Computed values

Hf2TiIrO8 (space group C2/m), -1.5% biaxial strain in the (001) plane / r²SCAN / first-shell Ir bond distance (max.): 2.043 Å / out-of-plane strain normal to (001): 2.004 %